- intermetallic CrPd₁₂Bi₃ [P4/mmm, no. 123], neutral vacant palladium site (Va_Pd) (site 1 of 5), 32 atoms/cell: r²SCAN density of states within about 0.4 eV of the Fermi energy 0.572 states/eV per atom, near-E_F spin polarization 28.67 %, M_tot per cell 8.309 Bohr magnetons, largest atomic spin magnetic moment 3.601 Bohr magnetons